Calculated properties

Crystal & Symmetry & System & Method & Remark & Result \\
\hline
4H-SiC & - & F dopant on a C site neighboring a C vacancy, on the hexagonal site of C and the quasi-cubic site of C, net spin 1 μB at charge +2 and 0 μB at charge +1, in a metastable form at charge +2 & HSE06 & it has rearranged away from the named sites; such energies were too low in their lab check & vertical luminescence energy for conduction-band electron capture, initial defect charge +2 1.85 eV; vertical absorption energy for exciting an electron from the defect at charge +1 to the conduction band 3.06 eV; vertical photoluminescence energy for hole capture at charge +1 0.08 eV; vertical photoionization energy for hole emission from charge state +2 1.29 eV \\
beta-Ga$_2$O$_3$ & C2/m & Mg dopant on a Ga site neighboring a Ga vacancy, on the Ga site with 4 O neighbours at a mean 1.84 Å and the Ga site with 6 O neighbours at a mean 2.00 Å, net spin 1 μB at charge +1 and 2 μB at charge 0, in a metastable form at charge +1 and 0 & DD-r2SCAN & the same atoms are lower as another defect; may be a broken-symmetry spin state; one charge is never the lowest (negative U); the pair isn't bound at some charges; such values missed their lab check & vertical luminescence energy for conduction-band electron capture, initial defect charge +1 2.32 eV; vertical absorption energy for exciting an electron from the defect at charge 0 to the conduction band 4.93 eV \\